Computed values

[HSE06 (relaxed in HSE06)] oxygen vacancy occupied by one hydrogen atom in low-density amorphous InGaZnO4 (ρ = 5.24 g/cm³), Fermi level at the conduction-band minimum, relative to ½O2 and ½H2 (remark: a learned potential made the glass; not checked against measurements; some of its traps are shallow in r2SCAN, and may ionise in a larger cell): standard deviation of the defect formation energy across sites (q = -1) = 0.51 eV